Calculated properties

Formula	System	Method	Remark	ε(-1/-2) − E_VBM (monoclinic HfO₂) [eV]
regular Si atom (as a self-trapping site) near the interface of monoclinic HfO2(001) on amorphous SiO2	at a depth of 0.6 Å in amorphous SiO₂ from interface 1, 4-fold coordinated by O	HISS	one site in one model; a metastable level in HSE06; includes a wider rearrangement of the stack; the carrier is trapped on other atoms nearby; the same calculation in HSE06 missed its lab check	5.50